* Hf1 Rh4 Zn2 Zr1 (#123): r²SCAN reflectance (450 nm) 48 %, reflectance (550 nm) 35 %, reflectance (633 nm) 58 %, reflectance (650 nm) 59 %
* Co2 Ni1 Y3 (#123): r²SCAN reflectance (450 nm) 46 %, reflectance (550 nm) 47 %, reflectance (633 nm) 49 %, reflectance (650 nm) 48 %
* La3RuIn3Ge2 (P-62m): r²SCAN reflectance (450 nm) 53 %, reflectance (550 nm) 50 %, reflectance (633 nm) 50 %, reflectance (650 nm) 49 %
* Ag1 Ni1 Sn4 Sr2 (#38): r²SCAN reflectance (450 nm) 46 %, reflectance (550 nm) 44 %, reflectance (633 nm) 43 %, reflectance (650 nm) 43 %
* Ca1 In2 Zn2 (#139): r²SCAN reflectance (450 nm) 64 %, reflectance (550 nm) 59 %, reflectance (633 nm) 61 %, reflectance (650 nm) 60 %
* TaCrGaC (P-3m1): r²SCAN reflectance (450 nm) 49 %, reflectance (550 nm) 51 %, reflectance (633 nm) 51 %, reflectance (650 nm) 52 %
* B2 Cu1 Ir5 Mg2 (#127): r²SCAN reflectance (450 nm) 46 %, reflectance (550 nm) 45 %, reflectance (633 nm) 52 %, reflectance (650 nm) 54 %
* Co2 Sc1 Zr6 (#71): r²SCAN reflectance (450 nm) 55 %, reflectance (550 nm) 57 %, reflectance (633 nm) 57 %, reflectance (650 nm) 58 %
* Al1 Ca1 Ga4 (#191): r²SCAN reflectance (450 nm) 79 %, reflectance (550 nm) 74 %, reflectance (633 nm) 74 %, reflectance (650 nm) 73 %
* Ca1 Pd5 Sb2 (#71): r²SCAN reflectance (450 nm) 44 %, reflectance (550 nm) 55 %, reflectance (633 nm) 57 %, reflectance (650 nm) 58 %
* As4 Ca1 La2 Y1 (#10): r2SCAN+rVV10 reflectance (450 nm) 26 %, reflectance (550 nm) 26 %, reflectance (633 nm) 27 %, reflectance (650 nm) 28 %
* Ir2GaAl3 (Pmc21): r²SCAN reflectance (450 nm) 41 %, reflectance (550 nm) 43 %, reflectance (633 nm) 44 %, reflectance (650 nm) 43 %
* Pt12AgGa3 (P4/mmm): r²SCAN reflectance (450 nm) 60 %, reflectance (550 nm) 64 %, reflectance (633 nm) 63 %, reflectance (650 nm) 63 %
* Al1 Mn1 Ni1 Pt1 (#216): r²SCAN reflectance (450 nm) 44 %, reflectance (550 nm) 42 %, reflectance (633 nm) 46 %, reflectance (650 nm) 47 %
* Sc8CuC4 (I4/m): r²SCAN reflectance (450 nm) 35 %, reflectance (550 nm) 35 %, reflectance (633 nm) 38 %, reflectance (650 nm) 38 %
* BaCuAl2 (R-3m): r²SCAN reflectance (450 nm) 39 %, reflectance (550 nm) 43 %, reflectance (633 nm) 42 %, reflectance (650 nm) 42 %